Relaxed structures from a DFT study of these cases:
- C on O's site with added H near the interface of amorphous HfO2 on amorphous InGa3Zn2O8
- C on O's site near the interface of amorphous HfO2 on amorphous InGa3Zn2O8

They can include metastable forms and reference structures, such as a clean host or a free molecule. Learned potentials proposed many of the starting structures, and made any amorphous part.

A periodic cell (CGa30HHf40In10O159Zn20, charge +7), relaxed in r2SCAN:
261
Lattice="11 0 0 0 11 0 0 0 25.96" pbc="T T T"
O 6.415 8.397 0.045
Ga 0.95 4.931 0.227
O 0.645 1.327 0.352
Ga 1.941 9.352 0.568
O 4.45 10.876 0.645
O 4.723 5.725 0.718
Zn 5.02 1.771 0.905
In 9.777 2.477 1.026
O 10.41 5.877 1.01
O 0.549 8.164 1.028
O 3.523 8.386 0.952
O 7.894 9.902 1.38
O 1.982 5.694 1.639
Zn 7.48 0.788 1.76
Zn 7.21 7.944 1.78
In 9.971 9.811 1.834
O 7.348 5.782 1.869
Ga 1.517 1.294 2.039
O 3.301 1.907 1.952
Zn 2.796 3.797 1.969
O 1.23 10.386 1.979
O 6.471 2.54 2.101
Zn 5.922 4.433 2.088
Ga 4.642 9.741 2.102
O 0.901 3.11 2.357
In 3.736 6.671 2.399
Ga 0.715 6.858 2.411
O 9.504 0.892 2.45
O 9.093 7.683 2.46
Ga 9.145 5.638 2.562
O 9.203 3.737 2.677
O 5.406 8.095 2.819
O 5.899 0.083 2.928
O 4.224 4.574 3.081
Zn 4.232 1.114 3.514
O 1.871 7.895 3.495
O 3.551 10.219 3.541
Zn 7.74 2.889 3.619
O 10.844 5.772 3.619
Ga 1.719 9.844 3.792
Ga 0.317 4.006 3.861
O 1.287 0.809 4.027
O 10.354 9.677 4.029
In 10.148 0.793 4.472
In 8.934 8.123 4.491
Ga 6.755 10.797 4.492
O 3.859 6.601 4.591
O 8.647 5.947 4.728
Ga 5.496 7.948 4.685
O 7.099 9.05 4.767
O 3.861 2.339 4.92
O 6.53 3.714 4.863
Ga 3.7 4.62 4.867
O 8.063 1.092 4.952
O 1.873 4.196 5.005
O 10.454 2.863 5.066
Ga 2.612 7.72 5.407
Ga 7.165 5.213 5.583
In 2.055 1.742 5.71
O 1.786 9.349 5.659
O 6.196 6.692 5.794
O 5.816 0.431 5.958
Zn 5.274 2.781 6.098
O 4.482 8.719 6.141
Zn 0.01 9.259 6.325
O 9.769 7.846 6.393
O 10.803 0.261 6.488
Ga 9.587 6.051 6.463
Ga 7.557 1.228 6.783
O 4.107 4.373 6.752
Ga 4.554 10.427 6.833
Ga 10.47 3.158 6.878
Zn 1.771 4.843 6.921
O 2.083 6.787 6.889
O 2.932 0.306 7.185
O 8.105 5.144 7.193
O 10.787 4.938 7.253
O 1.234 2.701 7.354
Zn 5.583 7.473 7.395
O 9.11 2.205 7.639
O 6.428 2.45 7.571
O 8.162 10.777 7.849
Ga 9.955 0.351 8.102
Ga 1.931 10.257 8.342
O 0.136 9.686 8.546
O 5.329 10.512 8.545
Ga 4.401 4.623 8.639
Ga 2.578 7.008 8.645
In 7.761 3.791 8.723
O 4.447 6.64 8.696
O 6.981 7.988 8.687
Zn 2.136 2.154 8.904
Ga 7.012 9.766 8.934
Zn 5.432 1.492 9.079
O 2.517 5.11 9.112
O 2.824 8.839 9.18
O 3.972 2.785 9.276
O 0.644 6.951 9.326
O 6.085 4.793 9.559
O 2.248 0.284 9.921
O 10.205 0.852 9.869
O 7.115 2.171 10.037
Ga 10.437 5.719 10.013
Ga 0.023 8.509 10.01
O 9.385 4.259 10.078
In 6.087 6.855 10.202
Ga 8.535 1.079 10.523
Ga 3.791 9.899 10.479
O 1.366 2.842 10.61
O 7.677 10.448 10.62
O 9.514 7.332 10.722
Ga 2.032 4.601 10.803
O 4.77 0.569 10.884
O 5.477 9.03 11.008
Zn 0.714 0.234 11.182
In 3.395 2.092 11.366
O 0.447 5.225 11.532
O 0.54 9.262 11.561
Zn 6.954 3.092 11.705
Ga 6.187 10.623 11.693
In 10.551 3.099 11.807
O 3.434 4.105 11.828
O 4.806 6.602 11.779
O 7.623 7.021 11.872
C 8.863 7.181 11.903
O 8.603 2.049 12.096
O 3.271 9.408 12.277
O 10.988 1.144 12.685
Ga 4.646 5.099 12.712
Zn 4.946 8.214 12.774
Ga 1.715 8.497 12.764
O 2.665 1.181 12.988
O 6.095 3.989 13.002
H 8.727 4.76 13.037
O 2.116 6.678 13.037
O 9.54 7.139 12.987
O 5.886 0.107 13.385
O 9.507 4.308 13.385
Zn 9.275 1.044 13.598
O 0.979 3.523 13.615
Hf 0.551 5.4 13.748
Zn 3.891 10.786 13.678
Hf 1.245 1.516 14.405
O 4.366 5.328 14.531
O 1.748 8.56 14.595
O 4.981 8.066 14.666
O 8.294 0.009 14.841
Zn 8.565 6.791 14.792
Hf 3.197 7.019 14.996
O 4.877 2.108 15.112
O 10.128 2.124 15.193
Hf 5.825 3.976 15.158
O 2.659 10.949 15.187
Hf 6.504 0.857 15.269
O 7.497 2.66 15.268
O 0.19 10.869 15.282
O 7.434 5.275 15.441
O 1.73 5.662 15.395
O 10.192 5.71 15.378
Hf 9.14 3.874 15.718
O 5.176 10.446 15.819
O 2.203 2.315 16.036
O 7.967 8.023 16.084
Hf 9.572 0.467 16.375
Hf 6.101 8.708 16.405
Hf 1.396 9.583 16.353
Hf 3.826 0.954 16.551
O 2.856 7.962 16.765
O 10.921 7.963 16.762
Hf 0.542 6.035 17.023
O 10.985 3.909 17.064
O 5.578 4.055 17.125
O 5.422 7.035 17.305
O 5.862 1.197 17.485
O 7.959 10.203 17.464
O 8.473 4.251 17.584
O 10.634 10.275 17.686
O 2.682 10.566 17.722
Hf 1.801 3.153 17.789
Hf 6.884 5.633 17.828
Hf 9.236 8.531 17.806
O 9.47 1.708 17.957
O 2.19 5.133 17.997
O 3.517 2.145 18.258
O 5.474 9.373 18.299
O 8.24 6.952 18.633
Hf 3.815 8.063 18.594
O 0.981 1.63 18.785
Hf 5.456 2.882 18.862
Hf 9.941 3.6 18.912
O 10.723 5.775 18.882
O 1.759 7.707 19.141
Hf 6.539 10.94 19.249
Hf 10.263 0.414 19.403
O 6.171 4.847 19.474
Hf 2.819 0.485 19.601
O 10.171 8.436 19.624
O 3.918 6.435 19.706
O 7.106 2.128 19.762
O 4.829 0.914 20
O 0.907 3.865 20.025
Hf 1.812 5.772 19.957
O 3.429 9.502 20.13
O 8.479 10.728 20.102
O 8.84 4.565 20.227
O 0.956 10.741 20.342
O 4.439 3.423 20.542
Hf 9.495 6.529 20.474
O 9.923 2.131 20.553
Hf 0.979 8.764 20.709
O 6.274 9.835 21.043
O 2.498 1.748 21.223
Hf 4.833 5.332 21.26
O 0.447 6.754 21.326
O 8.106 7.707 21.335
Hf 7.707 3.254 21.372
Hf 0.677 2.432 21.557
O 2.718 5.561 21.75
Hf 4.51 9.082 21.92
Hf 8.196 9.649 21.88
O 6.73 4.896 22.043
O 10.366 9.47 22.024
Hf 4.354 2.077 22.131
O 5.399 7.2 22.06
O 2.418 8.395 22.175
O 4.264 0.009 22.545
O 6.366 2.131 22.542
O 9.217 5.712 22.457
O 8.799 2.891 23.035
O 4.345 4.022 22.972
Hf 7.349 6.678 22.98
O 0.608 3.6 23.128
Hf 1.765 6.739 23.142
O 0.538 1.016 23.232
O 8.783 10.809 23.535
O 7.366 8.694 23.57
Hf 10.788 10.21 23.812
Hf 9.725 4.475 23.968
O 4.398 8.951 24.039
O 3.292 1.789 24.116
O 0.494 8.242 24.054
O 3.24 6.34 24.439
Hf 7.265 2.186 24.454
O 5.959 5.967 24.509
O 0.432 5.838 24.567
Hf 4.015 10.884 24.582
O 6.178 0.333 24.705
Hf 1.364 2.229 24.685
O 8.665 6.468 24.767
Hf 4.29 4.485 24.871
O 2.015 10.325 24.99
Hf 7.62 9.989 25.197
O 8.219 3.869 25.274
Hf 4.781 7.478 25.348
O 5.591 3.012 25.425
O 10.83 3.543 25.541
Hf 10.314 7.397 25.453
O 9.728 9.425 25.528
O 2.479 3.841 25.698
O 8.341 1.194 25.895
Zn 7.331 5.474 25.906

A periodic cell (CGa30HHf40In10O159Zn20, charge +7), relaxed in HSE06:
261
Lattice="11 0 0 0 11 0 0 0 25.96" pbc="T T T"
O 6.451 8.343 0.027
Ga 0.956 4.886 0.23
O 0.662 1.309 0.404
Ga 1.946 9.307 0.592
O 4.511 10.826 0.643
O 4.725 5.685 0.723
Zn 5.035 1.728 0.931
In 9.792 2.39 1.041
O 10.417 5.847 1
O 0.542 8.127 1.042
O 3.534 8.35 0.952
O 7.919 9.846 1.363
O 1.981 5.64 1.639
Zn 7.492 0.723 1.771
O 7.358 5.712 1.844
Zn 7.223 7.892 1.785
In 9.972 9.76 1.855
O 3.32 1.85 1.97
Zn 2.813 3.746 2.005
O 1.237 10.349 1.989
Ga 1.532 1.258 2.094
O 6.48 2.474 2.14
Zn 5.939 4.365 2.076
Ga 4.659 9.701 2.112
O 0.951 3.072 2.432
In 3.726 6.609 2.405
Ga 0.714 6.8 2.415
O 9.51 0.833 2.48
Ga 9.155 5.565 2.531
O 9.078 7.597 2.494
O 9.194 3.676 2.627
O 5.402 8.028 2.795
O 5.928 0.009 2.957
O 4.26 4.507 3.11
Zn 4.256 1.077 3.544
O 1.898 7.831 3.456
O 3.564 10.184 3.529
Zn 7.816 2.781 3.635
O 10.825 5.701 3.602
Ga 1.735 9.79 3.771
Ga 0.352 3.958 3.93
O 10.35 9.595 3.991
O 1.306 0.756 4.058
In 10.185 0.67 4.518
In 8.98 8.034 4.522
Ga 6.789 10.69 4.512
O 3.844 6.519 4.579
Ga 5.526 7.828 4.64
O 7.116 8.932 4.745
O 8.633 5.852 4.8
Ga 3.716 4.517 4.904
O 8.102 0.955 4.972
O 3.856 2.301 4.963
O 6.722 3.459 5.045
O 10.441 2.766 5.051
O 1.878 4.236 5.089
Ga 2.643 7.68 5.376
Ga 7.155 5.079 5.627
O 1.813 9.305 5.588
O 6.172 6.552 5.744
In 2.081 1.63 5.776
O 5.81 0.348 5.952
O 4.497 8.589 6.074
Zn 5.344 2.612 6.154
O 9.805 7.747 6.409
O 10.863 0.127 6.546
Ga 9.51 5.968 6.52
Zn 0.137 9.09 6.456
O 4.387 4.311 6.688
Ga 4.522 10.284 6.734
Ga 7.617 1.11 6.802
Ga 10.465 3.023 6.872
Zn 1.624 4.941 6.943
O 2.022 6.906 6.923
O 3.006 0.239 7.143
O 10.697 4.815 7.197
O 1.197 2.579 7.347
O 8.018 5.088 7.292
Zn 5.594 7.337 7.348
O 8.248 10.512 7.576
O 9.099 2.079 7.668
O 6.432 2.158 7.81
Ga 9.949 0.161 8.119
Ga 1.98 10.383 8.429
O 5.274 10.272 8.465
Ga 4.286 4.498 8.563
Ga 2.681 7.09 8.628
O 7.026 7.859 8.62
O 0.314 9.463 8.556
Ga 7.051 9.657 8.727
In 7.647 3.708 8.751
O 2.474 5.006 8.794
O 4.47 6.635 8.754
Zn 5.085 1.25 8.933
Zn 1.869 2.402 9.118
O 2.981 8.973 9.141
O 3.86 2.727 9.327
O 5.912 4.605 9.478
H 8.698 6.386 9.635
O 2.036 0.569 9.805
O 10.187 0.499 9.912
O 1.335 6.941 9.957
O 7.396 10.922 10.03
In 6.164 6.639 10.094
Ga 0.296 8.44 10.111
O 8.317 5.719 10.218
O 0.719 3.447 10.311
Ga 4.194 9.702 10.336
O 8.402 2.877 10.497
Ga 1.568 5.093 10.497
Ga 8.643 1.084 10.612
O 4.768 0.546 10.807
O 9.541 8.012 10.785
O 5.845 8.993 10.964
Zn 0.827 0.227 11.221
In 3.794 2.439 11.459
Ga 6.361 10.781 11.544
O 3.052 4.472 11.57
O 0.754 9.269 11.683
Ga 9.271 5.684 11.806
In 10.568 3.105 11.936
O 0.108 5.563 11.898
C 9.062 8.315 11.941
O 5.533 6.498 12.027
O 3.526 9.227 12.111
Zn 7.305 3.153 12.197
O 8.809 9.456 12.331
O 7.715 1.053 12.368
Ga 4.459 5.138 12.549
O 10.771 1.13 12.614
O 5.44 3.452 12.578
O 2.568 1.29 12.693
O 8.755 7.276 12.703
Ga 1.994 8.401 12.689
O 8.905 4.15 12.77
Zn 5.312 8.305 12.824
O 2.467 6.633 13.105
O 5.659 10.638 13.221
Zn 9.349 0.073 13.342
Zn 3.697 10.774 13.356
O 0.983 3.459 13.541
Hf 0.925 5.368 13.844
Hf 1.3 1.52 14.316
O 4.418 5.274 14.422
O 1.956 8.547 14.537
Hf 6.561 0.835 14.556
O 10.129 5.635 14.726
Zn 8.49 6.818 14.75
O 5.117 8.106 14.761
O 7.516 2.71 14.879
Hf 3.427 7.058 15.036
O 8.318 10.933 14.992
O 2.773 10.97 15.04
O 4.979 2.039 15.053
Hf 5.807 3.939 15.14
O 0.224 10.892 15.121
O 10.279 2.271 15.222
O 7.382 5.269 15.31
Hf 9.138 3.989 15.548
O 1.883 5.713 15.561
O 2.348 2.346 15.819
O 5.55 10.612 15.786
O 8.053 8.033 16.084
Hf 1.427 9.615 16.215
Hf 9.648 0.687 16.255
Hf 4.019 0.902 16.508
Hf 6.24 8.864 16.577
O 0.001 8.005 16.685
O 2.788 7.871 16.817
O 0.084 4.204 16.953
O 5.59 4.005 17.069
Hf 0.969 6.333 17.317
O 8.537 4.305 17.415
O 5.481 7.081 17.372
Hf 1.816 3.202 17.508
O 10.49 10.352 17.555
O 2.603 10.635 17.581
O 5.718 1.166 17.743
Hf 9.247 8.501 17.795
O 7.707 9.875 17.792
O 9.254 1.744 17.9
Hf 6.903 5.608 17.85
O 3.433 2.105 18.197
O 2.37 5.02 18.186
O 5.236 9.467 18.301
O 0.7 1.955 18.54
O 8.276 6.897 18.627
Hf 3.828 8 18.618
Hf 10.051 3.644 18.798
Hf 5.359 2.867 18.904
O 10.8 5.763 18.89
O 1.728 7.525 19.06
Hf 10.138 0.487 19.311
Hf 6.494 10.951 19.316
O 6.123 4.819 19.441
Hf 2.808 0.481 19.544
O 10.214 8.398 19.579
O 6.997 2.095 19.826
O 3.949 6.492 19.86
O 4.712 0.919 20.141
O 8.829 4.526 20.093
Hf 1.839 5.647 20.129
O 3.26 9.471 20.088
O 0.881 10.771 20.093
O 8.47 10.771 20.162
O 0.781 3.923 20.28
O 9.876 2.139 20.517
O 4.323 3.442 20.548
Hf 9.533 6.459 20.461
Hf 0.995 8.782 20.648
O 6.259 9.776 21.049
O 2.401 1.688 21.178
Hf 7.771 3.218 21.343
Hf 4.865 5.295 21.323
O 0.486 6.772 21.338
O 8.179 7.664 21.343
Hf 0.593 2.382 21.613
O 2.751 5.545 21.878
Hf 4.478 9.027 21.943
Hf 8.219 9.605 21.872
O 6.771 4.868 22.004
O 10.454 9.466 21.986
Hf 4.323 2.016 22.103
O 5.435 7.173 22.109
O 2.411 8.396 22.161
O 9.24 5.603 22.407
O 6.352 2.136 22.526
O 4.243 10.947 22.554
O 8.829 2.819 23.018
O 4.38 3.971 22.986
Hf 7.376 6.64 22.976
O 0.612 3.528 23.201
Hf 1.774 6.761 23.194
O 0.54 0.969 23.279
O 8.819 10.736 23.519
O 7.407 8.649 23.557
Hf 10.808 10.164 23.815
Hf 9.739 4.418 23.969
O 4.405 8.906 24.037
O 3.289 1.734 24.102
O 0.509 8.216 24.084
Hf 7.247 2.151 24.433
O 5.967 5.926 24.507
O 3.245 6.323 24.478
O 0.44 5.804 24.572
Hf 4.03 10.845 24.593
O 6.198 0.286 24.667
Hf 1.378 2.19 24.723
O 8.696 6.415 24.727
Hf 4.296 4.45 24.876
O 2.038 10.289 25.023
O 8.195 3.836 25.208
Hf 7.64 9.947 25.191
O 5.584 2.971 25.443
Hf 4.798 7.438 25.369
Hf 10.319 7.356 25.465
O 9.737 9.378 25.525
O 10.818 3.505 25.579
O 2.486 3.798 25.699
O 8.332 1.163 25.89
Zn 7.348 5.433 25.884

A periodic cell (CGa30HHf40In10O159Zn20, charge +5), relaxed in HSE06:
261
Lattice="11 0 0 0 11 0 0 0 25.96" pbc="T T T"
O 6.38 8.385 0.026
Ga 0.92 4.889 0.18
O 0.649 1.38 0.381
Ga 1.901 9.329 0.53
O 4.452 10.912 0.629
O 4.609 5.713 0.731
O 0.624 8.042 0.846
Zn 4.941 1.816 0.922
O 10.365 5.831 0.943
O 3.526 8.422 0.895
In 9.755 2.425 0.992
O 7.805 9.934 1.347
O 1.926 5.588 1.625
O 7.281 5.809 1.711
Zn 7.4 0.82 1.762
Zn 7.199 7.925 1.771
In 9.874 9.794 1.824
O 1.107 10.358 1.887
O 3.257 1.931 1.993
Zn 5.82 4.519 2.042
Ga 1.478 1.291 2.083
Ga 4.631 9.729 2.065
O 6.33 2.583 2.161
Zn 2.762 3.808 2.17
Ga 0.604 6.798 2.294
O 9.15 7.745 2.307
O 9.444 0.865 2.439
In 3.578 6.765 2.404
O 0.892 3.116 2.473
O 9.058 3.698 2.485
Ga 9.026 5.58 2.491
O 5.374 8.064 2.8
O 5.872 0.029 2.959
O 4.189 4.697 3.218
O 1.819 7.837 3.235
O 3.437 10.16 3.408
Zn 4.163 1.014 3.544
Zn 7.709 2.927 3.584
O 10.709 5.778 3.552
Ga 1.597 9.691 3.646
Ga 0.354 4.097 3.942
O 1.218 0.743 3.985
O 10.375 9.603 3.964
O 8.291 6.021 4.249
In 10.138 0.75 4.443
Ga 6.826 10.624 4.442
In 9.137 7.915 4.458
O 3.801 6.809 4.644
Ga 5.617 7.836 4.645
O 7.224 8.882 4.671
O 8.101 0.916 4.957
O 3.738 2.072 5.039
O 10.342 2.929 4.978
Ga 3.614 4.922 4.968
O 6.834 3.59 5.117
O 1.802 4.578 5.103
O 1.763 9.381 5.503
Ga 7.365 5.251 5.578
Ga 2.873 7.983 5.703
In 2.022 1.277 5.821
O 6.136 6.55 5.813
O 5.886 0.243 5.912
Zn 5.24 2.79 5.942
O 4.623 8.707 6.207
O 9.825 7.759 6.433
O 10.82 0.167 6.463
Zn 0.132 9.162 6.518
O 4.264 4.401 6.61
Ga 7.456 1.086 6.725
Ga 10.441 3.261 6.761
Zn 1.583 5.212 6.961
Ga 4.704 10.381 6.981
O 2.117 7.134 7.138
O 1.073 2.491 7.199
O 3.044 0.125 7.273
O 8.078 5.317 7.335
O 10.721 4.946 7.402
Zn 5.785 7.452 7.419
O 6.312 2.279 7.517
O 9.069 2.284 7.567
Ga 9.588 6.388 7.597
O 8.232 10.754 7.854
Ga 9.931 0.545 7.984
In 7.559 3.687 8.531
Ga 4.209 4.391 8.478
O 0.515 9.433 8.521
Ga 2.119 10.335 8.64
O 5.571 10.484 8.606
O 4.629 6.594 8.693
O 2.466 4.995 8.777
Ga 2.917 7.125 8.802
O 7.111 7.917 8.825
Zn 1.814 2.331 8.882
Zn 5.403 1.455 9.15
O 3.795 2.605 9.149
Ga 7.195 9.72 9.052
O 3.253 9.01 9.245
O 5.816 4.457 9.357
O 9.952 7.03 9.366
O 10.203 0.829 9.764
Ga 0.352 8.159 9.851
O 2.007 0.561 9.992
O 7.162 2.2 10.018
In 6.29 6.373 10.029
O 1.723 6.954 10.207
Ga 8.588 1.168 10.496
O 1.187 3.161 10.514
O 8.108 4.977 10.455
Ga 1.757 5.025 10.571
Ga 4.057 9.719 10.722
O 7.759 10.539 10.7
O 4.724 0.537 10.914
Ga 9.487 6.093 10.904
Zn 0.516 0.026 11.143
In 3.205 2.21 11.194
O 5.701 9.063 11.326
O 3.269 4.344 11.497
O 0.4 9.075 11.458
Zn 7.187 3.476 11.575
O 0.045 5.244 11.561
Ga 6.254 10.783 11.744
O 5.357 6.427 11.811
O 8.776 2.205 12.024
In 10.729 3.09 11.989
O 3.152 9.499 12.297
Ga 4.561 4.992 12.571
C 9.062 7.148 12.581
O 0.05 1.067 12.696
Ga 1.673 8.458 12.667
O 5.972 3.829 12.946
Zn 5.802 7.917 12.898
O 2.789 1.462 13.002
O 2.072 6.642 13.02
O 7.931 7.442 13.066
H 8.619 4.752 13.264
O 5.93 0.262 13.42
O 10.057 7.196 13.377
Zn 3.893 10.888 13.538
Zn 9.287 1.132 13.603
O 9.438 4.348 13.562
O 0.952 3.59 13.658
Hf 0.481 5.503 13.805
Hf 1.326 1.543 14.384
O 4.315 5.317 14.395
O 1.764 8.562 14.523
O 5.06 7.972 14.643
O 8.34 0.079 14.914
Hf 3.186 7.038 14.875
Hf 5.8 4.015 15.105
Zn 8.538 6.888 15.065
O 2.73 10.983 15.118
O 10.171 2.149 15.184
O 4.89 2.154 15.183
O 7.493 2.736 15.204
O 0.275 10.886 15.212
Hf 6.527 0.921 15.278
O 1.719 5.74 15.415
O 10.15 5.712 15.537
O 7.377 5.344 15.554
Hf 9.151 3.865 15.767
O 5.241 10.453 15.814
O 2.209 2.298 16.058
O 7.894 8.272 16.202
Hf 1.462 9.589 16.292
Hf 9.713 0.472 16.358
Hf 5.954 8.643 16.386
Hf 3.859 0.939 16.544
O 2.992 8.019 16.687
O 10.975 7.961 16.748
O 0.011 3.908 17.097
O 5.569 4.053 17.11
Hf 0.564 6.034 17.07
O 5.411 6.992 17.396
O 5.89 1.18 17.495
O 8.465 4.213 17.621
O 10.852 10.28 17.619
O 2.737 10.553 17.682
Hf 1.808 3.131 17.808
Hf 6.884 5.595 17.846
Hf 9.316 8.541 17.82
O 8.398 10.38 17.831
O 9.555 1.753 17.901
O 2.201 5.113 18.024
O 3.526 2.121 18.249
O 5.496 9.378 18.299
O 8.294 6.929 18.588
Hf 3.802 8.048 18.6
O 1.01 1.605 18.791
Hf 5.433 2.876 18.837
Hf 9.963 3.587 18.929
O 10.736 5.776 18.919
O 1.741 7.685 19.097
Hf 10.109 0.334 19.322
Hf 6.508 10.952 19.345
O 6.165 4.798 19.493
Hf 2.752 0.474 19.567
O 10.144 8.513 19.642
O 7.064 2.111 19.746
O 3.884 6.432 19.736
O 4.789 0.894 20.012
O 0.898 3.837 20.033
Hf 1.788 5.752 19.972
O 3.355 9.485 20.122
O 8.835 4.551 20.229
O 0.863 10.748 20.316
O 8.404 10.859 20.323
O 9.91 2.089 20.475
O 4.4 3.41 20.523
Hf 9.474 6.516 20.474
Hf 0.982 8.781 20.688
O 6.233 9.788 21.058
O 2.472 1.702 21.212
Hf 7.652 3.259 21.337
Hf 4.792 5.307 21.273
O 0.43 6.776 21.302
O 8.081 7.691 21.325
Hf 0.629 2.324 21.521
O 2.678 5.552 21.763
Hf 4.47 9.059 21.929
Hf 8.188 9.628 21.923
O 6.69 4.887 22.047
O 10.346 9.442 22.038
Hf 4.313 2.05 22.109
O 5.363 7.18 22.056
O 2.386 8.395 22.169
O 9.191 5.697 22.416
O 6.322 2.127 22.51
O 4.239 10.985 22.539
O 8.762 2.854 22.96
O 4.304 3.997 22.954
Hf 7.316 6.666 22.963
O 0.552 3.526 23.073
Hf 1.725 6.739 23.142
O 0.51 0.973 23.219
O 7.336 8.668 23.576
O 8.772 10.778 23.567
Hf 10.771 10.177 23.82
Hf 9.704 4.431 23.903
O 0.452 8.217 24.027
O 4.365 8.935 24.033
O 3.261 1.757 24.085
Hf 7.213 2.171 24.413
O 3.204 6.344 24.425
O 0.388 5.8 24.511
O 5.898 5.95 24.494
Hf 3.995 10.872 24.575
O 6.152 0.314 24.654
Hf 1.338 2.215 24.661
O 8.627 6.437 24.698
Hf 4.236 4.48 24.852
O 1.982 10.329 24.967
O 8.17 3.848 25.156
Hf 7.579 9.979 25.203
O 5.545 3.007 25.404
Hf 10.27 7.367 25.421
Hf 4.751 7.461 25.353
O 10.777 3.512 25.497
O 9.694 9.398 25.538
O 2.418 3.827 25.578
Zn 7.309 5.433 25.812
O 8.269 1.215 25.895
